DFT results

Q: What does PBEsol give for BaAuAlF6 in P312 (at a pressure of 1.5 GPa)?
A: The volume is 15.8 Å³/atom.